First-principles data

lithium thiophosphate (I-42m)
functional: PET-OMat-S (machine-learned potential)
E_form: -0.9 eV atom⁻¹